Computed values

RPBE + defect scattering theory gives the point defect v_Al in Ni₅Al₃ [Cmmm] (Al(2b) site, setting with a < b) (remark: not checked against measurements) a direction-averaged residual resistivity per atomic percent in the dilute limit of 12.6 μΩ cm per at.%.
r2SCAN+rVV10 predicts that near-interface regular In–O bond, a-Al₂O₃ on a-InGaZnO₄ (3.3 Å into the amorphous InGaZnO4 from interface 2, total charge 0, reaction: In-O + HF → In-F + H-O) (remark: one path at one site in one model; the start was held apart, and is no minimum; the start is hardly a minimum; the path dips below its start; not checked against measurements) has a formation energy of the initial state from the neutral site and gas-phase HF of -0.32 eV.
DFT (r2SCAN) predicts that As substituting for Si at the Σ13 (510)[001] symmetric tilt grain boundary in diamond-cubic Si (substituting for Si 3.8 Å from the boundary plane, charge +1, one solute atom per 1.51 nm²) (remark: not checked against measurements; no finite-size charge correction) has a segregation energy relative to a substitutional site in bulk Si (negative = favorable segregation) of -0.04 eV.
transition-state theory on HSE06-D3(BJ)//r2SCAN+rVV10 predicts that the reaction SiH2Cl* → SiHCl* + H* (decomposition of an adsorbed fragment; the group's H moves to a surface Si atom that is three or more bonds from its site, and its Si atom bonds to a surface Si atom that is two bonds from its site) at the two atoms of one dimer (Si-SiH2Cl and Si-Cl) on otherwise clean Si(001)-2×1, with one C atom just under the site (2.36 nm² cell) (remark: r2SCAN+rVV10 missed its lab check on barriers) has a log₁₀ of the first-order rate constant for barrier crossing at 400 °C, in s⁻¹ of 5.0, a log₁₀ of the first-order rate constant for barrier crossing at 600 °C, in s⁻¹ of 6.8, a log₁₀ of the first-order rate constant for barrier crossing at 800 °C, in s⁻¹ of 7.9 and a log₁₀ of the first-order rate constant for barrier crossing at 1000 °C, in s⁻¹ of 8.7.
r2SCAN-D4//ωB97X-D3(BJ) predicts that the gas-phase dissociative electron attachment e⁻ + SiCl2(OSiMe3) → SiCl(OSiMe3) + Cl⁻ (remark: not checked against measurements) has a thermodynamic energy threshold E_thr at 0 K of -0.47 eV.
ωB97M-V//ωB97X-D3(BJ) predicts that the gas-phase dissociative electron attachment e⁻ + SnMe3(OAc) → SnMe3⁻ + OAc (remark: not checked against measurements) has a thermodynamic energy threshold E_thr at 0 K of 2.66 eV.
DFT (r2SCAN) gives the 12 non-hydroxyl O atoms (those within 4 Å of the defect) at interstitial H (charge -1; as a hydroxyl; nearest metals In at 2.6 Å, In at 2.6 Å, In at 2.7 Å, Ga at 2.8 Å and Ga at 2.9 Å) in amorphous oxide of In and Ga in the atomic ratio 3:1 (remark: not checked against measurements; a learned potential made the glass; it may ionize in a larger cell; metals trap two of the electrons, and in HSE06 such forms are almost never as stable as charge +1; without the cell's charged background, about 0.2 eV higher per unit of positive charge) a mean initial-state ΔEB(O 1s) relative to the same atoms with no defect of 0.01 eV.
r2SCAN ΔSCF on r2SCAN+rVV10 geometries gives a Cl atom (bonded to Al, and to Ga of the surface) of intact adsorbed AlCl3 on amorphous InGaZnO₄ with 6.9 OH groups/nm² (at a coverage of 0.86/nm²) (remark: not checked against measurements; one small patch, and a learned potential made the glass; the surface is metastable, as it has a lower form; a bond of the surface opens) a ΔBE(Cl 2p3/2) vs. Cl bonded to Al in AlCl₃(g) of -2.39 eV, an initial-state contribution to the Cl 2p3/2 core-level shift relative to Cl bonded to Al in gas-phase AlCl₃ of -0.94 eV and a screening contribution to the Cl 2p3/2 binding energy shift with respect to Cl bound to Al in gaseous AlCl₃ of -1.45 eV.
PBEsol on rescaled r2SCAN geometries predicts that an unsupported (110) film with a thickness of 0.89 nm, made of Mo (molybdenum) [Im3̄m] (4 ML, T = 300 K, I ∥ [11̄1̄]) (remark: not checked against measurements) has a width-normalised Sharvin conductance GSh/W of 19.3 G₀/nm, a Sharvin conductance per unit cross section GSh/A of 1.69 ×10¹⁵ S/m², a bulk-normalized ballistic conductance per area of 1.31 and a conductivity relative to bulk at the same constant relaxation time of 1.06.
HSE06 on r2SCAN geometries gives an O atom (bonded to 1 In and 3 Zn; 3.17 Å from the defect) at interstitial H (charge +1; as a hydroxyl; nearest metals Zn at 2.5 Å, In at 2.5 Å, In at 2.7 Å, In at 2.7 Å and In at 2.8 Å) in amorphous oxide of In and Zn in the atomic ratio 1:2 (remark: such values missed their lab check; a learned potential made the glass) a C_Q(¹⁷O) of 2.15 MHz.
DFT (r2SCAN) predicts that an O atom (bonded to 1 In, 1 Ga and 2 Zn; 3.16 Å from the defect) at an O vacancy holding two H (charge +2; as one H on metal and a hydroxyl; the missing O was bonded to 1 In and 3 Zn; nearest metals Zn at 1.7 Å, Zn at 2.2 Å, Zn at 2.2 Å, In at 2.5 Å and Zn at 3.0 Å) in non-crystalline In–Ga–Zn oxide with [In]:[Ga]:[Zn] = 2:1:3 (remark: not checked against measurements; a learned potential made the glass; without the cell's charged background, about 0.2 eV higher per unit of positive charge; with the core hole its sign may differ) has a ΔEB(O 1s, initial state) with respect to the pristine-film O average of 0.59 eV and an initial-state O 1s core-level binding energy shift relative to the same atom in the defect-free structure of 0.38 eV.
PBE0-D3(BJ) predicts that the gas-phase reaction TiMe2 → TiMe + Me has a BDE_298 of 253.9 kJ/mol and a reaction entropy at a temperature of 298 K and a pressure of 1 bar of 127 J/(mol K).
RPBE on rescaled r2SCAN geometries predicts that the neutral point defect v_Pt in PtAl₂ (platinum dialuminide) [Fm3̄m] (μ_Pt taken from the elemental phase) (remark: not checked against measurements) has an energy of formation of 3.5 eV.
DFT (r2SCAN) predicts that the point defect Cd_In in InAl₇N₈ [Cm] (ordered alloy) has a Bader charge on Cd for defect charge state q = -1 of 0.94 e.
r2SCAN+rVV10 gives the removal of one surface atom as MgCl2(g) on clean (100) surface of MgO following HCl adsorption to a coverage of 5.7 molecules/nm² (surface unit cell of 1.41 nm²) (remark: not checked against measurements; a rebuilt layer, which a real surface needn't reach; an upper bound) an E_rem, lowest value among the sites found, any ligands sourced from the surface of 3.15 eV.
PBE0-D3(BJ)//ωB97X-D3(BJ) predicts that gaseous Mo(N2) (name: (dinitrogen)molybdenum) has a relative electronic energy of the quintet state (septet = 0) of 0.46 eV.